When Beᵢ-Fe_Ga in alpha-GaN (charge +2, Cs symmetry, local vibrational mode: the 4th highest of 5, in a phonon gap) is calculated with DFT (r2SCAN), the fraction of the mode's kinetic energy on a nearby Fe atom is 0.03.